First-principles data

1. Fe2Co3Ni3 (space group P-4m2): GGA-PBEsol cell length a 3.505 angstrom, lattice parameter c 6.876 angstrom